Simulation summary

crystal, space group, system, theory, remark, result
Mg1 O1 Sc3, No. 221, -, r2SCAN, -, VRH Poisson's ratio 0.200; polycrystalline P-wave velocity 7.472 km s⁻¹; polycrystalline shear wave velocity 4.577 km s⁻¹; θD from elastic constants 574.3 K
Fe1 La1 Si2, No. 63, "(100) facet, 8.2 Å film", optB88-vdW, doubtful, work function Φ 3.20 eV
B2 Ba1 Ir1 Rh1, No. 119, "(100) facet, 3.9 Å film", LDA, doubtful: it includes the strain energy of another functional's geometry, specific surface energy 1.82 J/m2
Ni2 Sc2 Zn1, -, "(010)-oriented film, about 8 Å thick (on the ordered crystal's own axes), with Pt for the outermost Ni", HSE06, doubtful, work function Φ 4.08 eV
B1 Cu1 Se2, No. 12, "Bi on the Se site (Bi_Se) (4-fold site), 1 in 16", r2SCAN, -, mean density of states in a window of roughly ±0.4 eV centred on EF 0.277 states/eV per atom
Al2 Ga1 P2 Sb1, No. 8, "(010) facet, 10.0 Å film", r²SCAN+SOC, -, E_vac − E_CBM 4.34 eV
Hf1 N2 O1 Zr1, No. 107, "neutral interstitial H atom (H_i), 25-atom cell, from the pure elements", r2SCAN, -, formation energy E_f 1.79 eV
Al1 Ca2 Si1, No. 38, "(010) facet, 19.9 Å film", PBEsol, -, calculated Eg 0.00 eV
Co1 Ni3 Pt2, No. 8, "(010) facet, 5.3 Å film", PBEsol, -, mean density of states in a window of roughly ±0.2 eV centred on EF 1.420 states/eV per atom; spin polarisation near the Fermi level -68.20 %; highest spin moment of any atom 2.015 μ_B
Fr3 Lu2 S6 Y1, No. 12, -, PET-MAD-S 1.6+D3(BJ) (machine-learned potential), -, polycrystalline shear wave velocity 2.034 km s⁻¹; θD from elastic constants 219.7 K
Al4Te4BrClI2, P1, -, GW (G0W0@r²SCAN), -, calculated Eg 3.70 eV
Co1 Cu2, No. 187, "(11-20) facet, 4.9 Å film", PBEsol, doubtful, spin polarisation near the Fermi level -56.71 %
Al3 Ge2 Ni1 Sr3, No. 157, "neutral vacancy on the Ge sublattice (V_Ge), 27-atom cell", HISS, -, mean density of states in a window of roughly ±0.4 eV centred on EF 0.315 states/eV per atom
Au1 Ba2 F2 Te2, No. 115, -, r2SCAN, -, mean density of states in a window of roughly ±0.4 eV centred on EF 0.420 states/eV per atom
Cl4 Hg1 K2, No. 12, "(010) facet, 6.2 Å film", PET-OMAD-S (machine-learned potential), -, specific surface energy 0.18 J/m2
4Hc-TaSe2, No. 186, "Si on the Se site (Si_Se) (site 2 of 4), 12.5% Si", r²SCAN+rVV10, -, average distance from the dopant site to its 3 nearest neighbors 2.513 angstrom; volume change per atom -4.087 %